Calculated properties

Formula, System, Theory, Length of the shortest bond between central Sb and ligand C [Å], Maximum centre-to-ligand Sb–C distance [Å], θ_min(C–Sb–C) [°], max. bond angle C-Sb-C [°]
gaseous SbMe2(iPr)⁺, "doublet, cation of: isopropyldimethylantimony", ωB97X-D3(BJ), 2.104, 2.142, 106, 110